Task: estimate the r2SCAN ΔSCF on r2SCAN+rVV10 geometries result for a surface Ru atom (bonded to H and 9 Ru, and to Si of the adsorbate; 1.2 Å below the adsorbate-free surface's top heavy atom) beside intact adsorbed SiH2(NMe2)2 on Ru(0001), with a quarter layer of O in hcp hollows (2×2) (coverage 0.99 per nm²) (remark: its lab check passed, but had no case like this; at best metastable, as a reacted form is lower; a bond of the surface opens).
Answer: BE(Ru 3d5/2) relative to the Fermi edge with single-line experimental calibration 279.88 eV, Ru 3d5/2 chemical shift referenced to the substrate's own Ru 3d5/2 line -0.12 eV, initial-state contribution to the substrate-referenced ruthenium 3d5/2 binding-energy shift -0.21 eV and Ru 3d5/2 core-level shift from the substrate line (final-state part only) 0.09 eV

Task: estimate the HSE06 on r2SCAN geometries result for a single interstitial Co atom in a-Y2Si2O7 (charge state 0, averaged over cells) (remark: not checked against measurements; a learned potential made the glass).
Answer: migration energy barrier to a distance of 10 Å, referenced to the lowest site 1.58 eV

Task: estimate the optB86b-vdW on r2SCAN geometries result for Au_i diffusion in ZrB2 in P6/mmm, #191 (remark: not checked against measurements; a lower path may be missing).
Answer: migration barrier within the (001) plane 4.74 eV, upper bound on the migration barrier for three-dimensional diffusion 4.92 eV and migration barrier for purely interstitial diffusion, without occupying a host lattice site 0.35 eV

Q: What does HSE06 on r2SCAN geometries give for an O atom (bonded to 3 Ga; 3.49 Å from the defect) at interstitial H (charge -1; as H on metal; nearest metals Ga at 1.6 Å, Ga at 2.3 Å, Ga at 3.0 Å, Ga at 3.1 Å and Ga at 3.2 Å) in Ga2O3 in the amorphous state (remark: such values missed their lab check; a learned potential made the glass; usually not the lowest form at this charge)?
A: The ¹⁷O NMR quadrupolar coupling parameter C_Q is 2.38 MHz.